gaseous Sb(NEtMe)2(OH), name: bis(ethylmethylamido)(hydroxo)antimony | binary-encounter-Bethe (BEB) theory on G0W0 levels//ωB97X-D3(BJ) (remark: not checked against measurements) | E(σ_max) for electron-impact ionization 73 eV
gaseous Si(NMe2)2(NEtMe), name: bis(dimethylamido)(ethylmethylamido)silicon | binary-encounter-Bethe (BEB) theory on G0W0 levels//ωB97X-D3(BJ) (remark: not checked against measurements) | E(σ_max) for electron-impact ionization 72 eV
gaseous BMe(NMe2), name: (dimethylamido)(methyl)boron | binary-encounter-Bethe (BEB) theory on G0W0 levels//ωB97X-D3(BJ) (remark: not checked against measurements) | E(σ_max) for electron-impact ionization 72 eV
gaseous GaCl(OiPr), name: chloro(isopropoxo)gallium | binary-encounter-Bethe (BEB) theory on G0W0 levels//ωB97X-D3(BJ) (remark: not checked against measurements) | E(σ_max) for electron-impact ionization 76 eV
gaseous AlCl2(Me-amd), name: dichloro(N,N'-dimethylacetamidinato)aluminium | binary-encounter-Bethe (BEB) theory on G0W0 levels//ωB97X-D3(BJ) (remark: not checked against measurements) | E(σ_max) for electron-impact ionization 72 eV
gaseous InMe(Me-amd), name: (N,N'-dimethylacetamidinato)(methyl)indium | binary-encounter-Bethe (BEB) theory on G0W0 levels//ωB97X-D3(BJ) (remark: not checked against measurements) | E(σ_max) for electron-impact ionization 73 eV
gaseous SiHEt3, name: triethylsilane | binary-encounter-Bethe (BEB) theory on G0W0 levels//ωB97X-D3(BJ) (remark: not checked against measurements) | E(σ_max) for electron-impact ionization 70 eV
gaseous GaMe(tBu), name: (tert-butyl)(methyl)gallium | binary-encounter-Bethe (BEB) theory on G0W0 levels//ωB97X-D3(BJ) (remark: not checked against measurements) | E(σ_max) for electron-impact ionization 70 eV